Computed values

Y3LuGa4 [Cm] by DFT-HSE06 -> average DOS within approximately ±0.4 eV of the Fermi level 0.539 states/eV per atom, maximum phonon frequency at Γ (simulation cell) 208.8 cm^-1
Zr₂C [Fd3̄m, No. 227], in the Ti₂C lattice by rMS-RPBEl -> average DOS within approximately ±0.4 eV of the Fermi level 0.551 states/eV per atom
BaMo₂O₄ [Cmcm, No. 63] by r2SCAN+D3(BJ) -> average DOS within approximately ±0.4 eV of the Fermi level 0.290 states/eV per atom
MgIn3O [Pm-3m] by DFT-PBEsol -> average DOS within approximately ±0.4 eV of the Fermi level 0.472 states/eV per atom, maximum phonon frequency at Γ (simulation cell) 246.1 cm^-1